Q: What does r2SCAN give for the InZnCe(10-10) surface [P6_3/mmc] (ZnIn-terminated, with 2 Ce beneath)?
A: The Δz of surface Zn (positive away from the slab center) is 0.01 Å and the Δz of surface In (positive away from the slab center) is 0.11 Å.

Task: estimate the r2SCAN result for the Cu2GdO4(110) surface [C2/c] (terminated by half a plane of Cu, with GdO beneath).
Answer: Δz of surface Cu (positive away from the slab center) -0.28 Å

Q: What does r2SCAN+rVV10 give for the Zr2Ba3S7(100) surface [I4/mmm] (Zr2Ba3S7-terminated, with Zr2Ba3S7 beneath)?
A: The Δz of surface Ba (positive away from the slab center) is -0.46 Å and the Δz of surface Zr (positive away from the slab center) is -0.11 Å.

Task: estimate the r2SCAN result for the ordered AlAs0.5P0.5(102) surface [I-42d] (Al2AsP-terminated, with Al2AsP beneath).
Answer: Δz of surface Al (positive away from the slab center) -0.45 Å, Δz of surface As (positive away from the slab center) 0.24 Å and Δz of surface P (positive away from the slab center) 0.14 Å